Calculations on a F–Sr defect pair (F_{O}–Sr_{Hf}) in ferroelectric orthorhombic HfO2 (charge 0, spin 1/2, on the O site with 3 Hf at a mean 2.10 Å, about C1 symmetry, nucleus: Hf with 7 O at 2.03 to 2.27 Å, 3.99 Å from the atom with the most spin) with DD-PBE0 on HSE06 geometries (remark: this charge is never the stable one; the electron may be partly the host's own) yield a net spin on the atom (in its Voronoi cell) of 0.009 electrons.
Calculations on substitutional Mn on the Si site (Mn_{Si}) in 3C-SiC (3C polytype, charge +1, spin 1, about Td symmetry, nucleus: C with 4 Si at 1.88 to 1.89 Å, 3.62 Å from the atom with the most spin, mean of 12 alike) with r2SCAN on HSE06 geometries (remark: may be spin-contaminated) yield a net spin on the atom (in its Voronoi cell) of 0.000 electrons.
With r2SCAN on HSE06 geometries, we obtain for a Zn–Co defect pair (Zn_{Si}–Co_{i}) in Si-I (charge -1, spin 1, about C3v symmetry, nucleus: Si with 4 Si at 2.34 to 2.39 Å and 1 Co at 2.48 Å, 2.48 Å from the atom with the most spin, mean of 3 alike) a net spin on the atom (in its Voronoi cell) of 0.017 electrons.